First-principles data

When a neutral Ca vacancy (V_Ca) in Ca6Sn2NF (Fm-3m, #225) (cell size N_atoms = 30) is calculated with DFT-LDA, the calculated energy separation between the highest filled and lowest empty states is 0.000 eV.

We ran DFT-LDA on a neutral native As interstitial (As_i) in AlAs (aluminum arsenide) (cell size N_atoms = 54) and found that its calculated energy separation between the highest filled and lowest empty states is 0.000 eV.

We ran r²SCAN on Tl incorporated on the Sn sublattice (Tl_Sn) in cubic tin telluride (1 out of 16) and found that its calculated energy separation between the highest filled and lowest empty states is 0.000 eV.

We ran HSE on neutral antisite Te on the Cu sublattice (Te_Cu) in LaCu2BiO2Te2 (P4mm, #99) (cell size N_atoms = 32) and found that its calculated energy separation between the highest filled and lowest empty states is 0.000 eV.

We ran PBEsol0 on neutral antisite S on the Au sublattice (S_Au) in NaAuS2O8 (P21/c, #14) (cell size N_atoms = 48) and found that its calculated energy separation between the highest filled and lowest empty states is 3.248 eV, its net magnetic moment of the simulation cell (spin only) is 1 μB and its maximum local spin moment is 0.265 μB.

When a neutral F vacancy (V_F) in nickel rhodium fluoride (NiRhF6) (R-3, #148) (cell size N_atoms = 32) is calculated with HSE, the calculated energy separation between the highest filled and lowest empty states is 0.626 eV, the net magnetic moment of the simulation cell (spin only) is 11 μB and the maximum local spin moment is 1.791 μB.

We ran HSE on Sn incorporated on the Si sublattice (Sn_Si) (next to 3 Pt and 6 Zr) in zirconium platinum silicide (ZrPtSi) (P31m, #157) (1 out of 9) and found that its calculated energy separation between the highest filled and lowest empty states is 0.000 eV.

We ran HSE on Ag incorporated on the Mg sublattice (Ag_Mg) in ordered Mg0.25Cd0.5Hg0.25S (I-42m, #121) (1 out of 4) and found that its calculated energy separation between the highest filled and lowest empty states is 0.000 eV.

When Ca substituting for Rb in RbICl (P-1) (1 in 10) is calculated with DD-r2SCANH, the calculated energy separation between the highest filled and lowest empty states is 3.067 eV, the net magnetic moment of the simulation cell (spin only) is 1 μB and the maximum local spin moment is 0.393 μB.

We ran HSE on a neutral Ge vacancy (V_Ge) (site 8 of 11) in ordered Sn0.0625Ge0.9375 (Amm2, #38) (cell size N_atoms = 32) and found that its calculated energy separation between the highest filled and lowest empty states is 0.000 eV.

We ran r2SCAN+D3(BJ) on Bi substituting for Si (site 3 of 6) in Sn3GeSi6 (Cm) (1 in 18) and found that its calculated energy separation between the highest filled and lowest empty states is 0.000 eV.

We ran r²SCAN on Sb incorporated on the Te sublattice (Sb_Te) in CdGa2Se2Te2 (C2, #5) (1 out of 10) and found that its calculated energy separation between the highest filled and lowest empty states is 0.567 eV.

We ran B1WC on F incorporated on the O sublattice (F_O) (1-fold site) in VMoO5 (vanadyl molybdate) (P4/n, #85) (10% F-doped) and found that its calculated energy separation between the highest filled and lowest empty states is 0.000 eV, its net magnetic moment of the simulation cell (spin only) is 3 μB and its maximum local spin moment is 1.849 μB.

We ran vdW-DF3-opt2 on Pb5SnS3Se3 (Pm, #6) and found that its calculated energy separation between the highest filled and lowest empty states is 0.173 eV.

When Bi incorporated on the Se sublattice (Bi_Se) (3-fold site) in titanium selenide (TiSe5) (Cmcm, #63) (10% Bi-doped) is calculated with HSE06+D3(BJ), the calculated energy separation between the highest filled and lowest empty states is 0.000 eV.

We ran HSE on a neutral O vacancy (V_O) (site 2 of 7) in Na2Ti6O13 (sodium hexatitanate) (C2/m, #12) (cell size N_atoms = 42) (remark: doubtful: the run may have ended in a false, metastable or unconverged electronic or spin state) and found that its calculated energy separation between the highest filled and lowest empty states is 0.000 eV.

We ran GGA-PBEsol on Hg3STe2 (Cm, #8) and found that its calculated energy separation between the highest filled and lowest empty states is 0.000 eV.

When Ge incorporated on the Ga sublattice (Ge_Ga) (next to 4 As) in ordered In0.5Ga0.5As0.75Sb0.25 (Pmm2, #25) (1 out of 8) is calculated with GGA-PBEsol, the calculated energy separation between the highest filled and lowest empty states is 0.000 eV.

When Ge incorporated on the S sublattice (Ge_S) in chalcopyrite silver gallium sulfide (1 out of 16) is calculated with DD-PBE0, the calculated energy separation between the highest filled and lowest empty states is 0.870 eV.

When I incorporated on the S sublattice (I_S) (site 2 of 3) in GeS2 (germanium disulfide) (Fdd2, #43) (1 out of 24) is calculated with HISS, the calculated energy separation between the highest filled and lowest empty states is 1.328 eV, the net magnetic moment of the simulation cell (spin only) is 1 μB and the maximum local spin moment is 0.235 μB.

We ran HSE on P incorporated on the Zn sublattice (P_Zn) in stannite copper zinc germanium selenide (I-42m, #121) (1 out of 4) (remark: doubtful: a missing or small moment may come from starting with too little spin, or none) and found that its calculated energy separation between the highest filled and lowest empty states is 0.000 eV.

We ran GAM on a neutral Fe vacancy (V_Fe) in barium magnesium iron oxide (Ba3MgFe2O9) (P-3m1, #164) (cell size N_atoms = 30) and found that its calculated energy separation between the highest filled and lowest empty states is 0.000 eV.

We ran HSE on a neutral Sb vacancy (V_Sb) (site 2 of 3) in ordered GaP0.5Sb0.5 (P1, #1) (cell size N_atoms = 24) and found that its calculated energy separation between the highest filled and lowest empty states is 0.000 eV.

We ran revPBE0 on As incorporated on the S sublattice (As_S) (site 2 of 2) in ordered CuBS1.5Se0.5 (C2, #5) (1 out of 12) and found that its calculated energy separation between the highest filled and lowest empty states is 1.604 eV, its net magnetic moment of the simulation cell (spin only) is 1 μB and its maximum local spin moment is 0.196 μB.

We ran r²SCAN on Fe incorporated on the W sublattice (Fe_W) in alpha-tungsten trioxide (P4/nmm, #129) (25% Fe-doped) and found that its calculated energy separation between the highest filled and lowest empty states is 0.000 eV.

We ran rev-vdW-DF2 on Ge incorporated on the P sublattice (Ge_P) (site 2 of 4) in In2GaP2As (Cm, #8) (1 out of 12) and found that its calculated energy separation between the highest filled and lowest empty states is 0.000 eV.

When a neutral Mo vacancy (V_Mo) (site 2 of 3) in ordered W0.25Mo0.75Se1.25Te0.75 (Pm, #6) (cell size N_atoms = 24) is calculated with DFT-LDA, the calculated energy separation between the highest filled and lowest empty states is 0.000 eV.

When ZrSe2 (C2/m) is calculated with DFT-LDA, the calculated energy separation between the highest filled and lowest empty states is 0.188 eV.

We ran GW (G0W0@r2SCAN) on B incorporated on the N sublattice (B_N) (site 2 of 2) in AgC4N3 (silver tricyanomethanide) (Ima2, #46) (5.56% B-doped) and found that its calculated energy separation between the highest filled and lowest empty states is 2.795 eV.

We ran r2SCAN+rVV10 on Li incorporated on the Pb sublattice (Li_Pb) in lead titanium oxide (PbTi3O7) (P21/m, #11) (1 out of 4) and found that its calculated energy separation between the highest filled and lowest empty states is 0.000 eV.

We ran r2SCAN+rVV10 on As substituting for Se (site 1 of 4) in PbCd3Se4 (Pm) (25% As) and found that its calculated energy separation between the highest filled and lowest empty states is 0.000 eV.

When Ge incorporated on the As sublattice (Ge_As) (next to 4 In) in ordered In0.75Ga0.25P0.25As0.75 (P1, #1) (1 out of 12) is calculated with GGA-PBEsol, the calculated energy separation between the highest filled and lowest empty states is 0.000 eV.